{"compound": "Si dangling bond (backed by two O and one Ge) with added F near the interface of SiO2 on Ge(001)", "system": "1.1 Å into the amorphous SiO2 from interface 2", "method": "r²SCAN", "remark": "one site in one model; the site was built around H, so may be tight; a lower structure may be missing; not checked against measurements", "F binding energy for a Fermi level at the top of the Ge valence band, measured from interstitial F lying 7.1 Å into the Ge (positive means bound) [eV]": 2.85, "energy gained on trapping F from an interstitial site 7.1 Å deep in the Ge with EF at Ge midgap [eV]": 2.85, "binding energy with respect to the fluorine interstitial 7.1 Å deep in the germanium (positive when bound) for a Fermi level at the germanium conduction band edge [eV]": 2.85}